With DFT (r2SCAN), we obtain for Cu2SeS in I-42d a L* (CIELAB colour) of 88, an a* of -2, a CIELAB b* of 59 and a C* value in CIELAB color space of 59.